Simulation summary

trigonal AlGa3In2N6 (No. 156) / PBEsol / enthalpy of formation -0.45 eV per atom
trigonal ZrSSe (No. 156) / PET-MAD-S 1.6+D3(BJ) (machine-learned potential) / B_0 37 GPa